DFT results

According to MACE-MPA-0 (machine-learned potential), ReVB$_{4}$ (space group P-6m2, no. 187) has a lowest zone-center optical phonon frequency (negative if imaginary) of 150.8 cm-1.

According to PBEsol, the (11-20) surface of HgZnTe2 (space group R3m) (6.7 Å film) has a nearest-neighbor distance averaged over all atoms of 2.639 angstrom, a distance between the top and bottom atomic planes of the slab of 5.007 angstrom and a smallest interatomic separation of 2.578 angstrom.

According to AM05, the Zn$_\text{Si}^{0}$ defect (site 2 of 2) in zinc metasilicate (space group Imm2, no. 44) (30-site supercell) (remark: doubtful: the moment doesn't fit the electron count, so bands are partly filled on this k-mesh) has a calculated maximum bandgap in the neighbourhood of the Fermi energy of 2.903 eV and a calculated occupied-unoccupied gap of 0.000 eV.

At the LDA level, the Va$_\text{Hf}^{0}$ defect in HfCaO$_{2}$F$_{2}$ (space group R3m, no. 160) (pure-element reservoirs, 24-atom supercell) (remark: doubtful) shows an E$_{form}$ of 17.8 eV.

According to PBE, wurtzite aluminum nitride(10-10) surface (film 10.9 angstroms in thickness) has a nearest-neighbor distance averaged over all atoms of 1.850 angstrom, a distance between the top and bottom atomic planes of the slab of 8.945 angstrom and a smallest interatomic separation of 1.775 angstrom.

According to PBEsol, Al$_{3}$Co$_{3}$Ti$_{2}$ (space group R3m, no. 160) has a DOS near E$_{F}$ (about ±0.2 eV) of 1.073 states/eV per atom, a spin polarization near the Fermi level of -32.92 % and a largest atomic spin magnetic moment of 1.889 μ_B.

At the PBE level, NbHfN$_{2}$(11-20) surface (space group P-6m2, no. 187) (film 4.6 angstroms in thickness) shows a surface energy γ of 2.3 J/m².

According to LDA, a sheet of Sb2Se2Te (space group R-3m) (1 layer) has an ionisation energy of 5.7 eV.

According to PBEsol, the Va$_\text{C}^{0}$ defect in Hf$_{2}$CSn MAX phase (pure-element reservoirs, 32-atom supercell) has an E$_{form}$ of 3.5 eV.

According to LDA, NbTa$_{2}$C$_{3}$(10-10) surface (space group P-3m1, no. 164) (film 10.9 angstroms in thickness) has a work function φ of 4.3 eV.

At the AM05 level, a (001)-oriented film of titanium monosilicide (thickness ~10 Å, Pt replacing the outermost Si atoms) shows a work function φ of 4.0 eV.

According to PBEsol, a (010)-oriented film of Pt$_{2}$LaGeSi (thickness ≈ 11 Å, indexed as {100} in the underlying tetragonal cell, Lu substituted for the outermost La) has a work function φ of 4.5 eV.

At the PET-OMAD-S (machine-learned potential) level, TiNaRbF$_{6}$(110) surface (space group F-43m, no. 216) (film 12.0 angstroms in thickness) shows a surface energy γ of 0.3 J/m².

According to PBEsol, CoMnV$_{2}$(110) surface (space group P4/mmm, no. 123) (film 4.0 angstroms in thickness) has a DOS near E$_{F}$ (about ±0.2 eV) of 0.963 states/eV per atom and a largest atomic spin magnetic moment of 0.001 μ_B.

At the HSE06 level, Hg substituting for Ga in a sheet of InGaTe2 (1 in 9) shows a calculated maximum bandgap in the neighbourhood of the Fermi energy of 1.424 eV, a calculated occupied-unoccupied gap of 0.273 eV and a largest atomic spin magnetic moment of 0.070 μ_B.

At the PET-OMat-S (machine-learned potential) level, Mn3S2Se (space group Immm) shows a mean atomic volume of 17 Å³/atom.

According to PBE, AlTa(10-10) surface (space group R-3m, no. 166) (film 5.9 angstroms in thickness) has a work function φ of 4.1 eV.

According to vdW-DF-cx, the Se$_\text{Mo}^{0}$ defect in ordered W$_{0.5}$Mo$_{0.5}$Se$_{2}$ (space group P-6m2, no. 187) (pure-element reservoirs, 24-atom supercell) (remark: doubtful: it includes the strain energy of another functional's geometry) has an E$_{form}$ of 5.4 eV.

According to PBEsol, Al$_{4}$InGaN$_{6}$ (space group No. 8) has a CBM effective mass of 0.27 m₀.

According to r²SCAN+D3(BJ)-ATM, In$_{2}$Cu$_{3}$ScO$_{6}$ (space group C2/m, no. 12) has a mean atomic volume of 13 Å³/atom.

At the HSE06@PBE level, an isolated sheet of NbSeSBr2 (space group P-1, No. 2) (N = 2 layers) shows a calculated smallest direct gap of 2.200 eV.

According to r2SCAN, ordered AlP$_{0.25}$As$_{0.75}$(010) surface (space group Cm, no. 8) (film 4.0 angstroms in thickness) has a calculated smallest direct gap of 2.562 eV.

According to PET-OMat-S+D3(BJ) (machine-learned potential), TlScCs$_{2}$Cl$_{6}$ (space group Fm-3m, no. 225) has a mean atomic volume of 34 Å³/atom.

According to r²SCAN+D3(BJ), P substituting for Se (site 1 of 4) in NbW2MoSe8 (space group Pmm2) (1 in 16) has a length of lattice vector a of 3.346 angstrom, a b-axis length of 12.76 angstrom, a lattice parameter c of 5.794 angstrom, an avg. dopant–NN distance (3 neighbors) of 2.403 angstrom and a relative change in volume per atom of -0.852 %.